Crystal & Symmetry & Functional & Bulk modulus B [GPa] \\
\hline
β-HfMo₂O₈ & C2/c, monoclinic & r2SCAN+rVV10 & 111 \\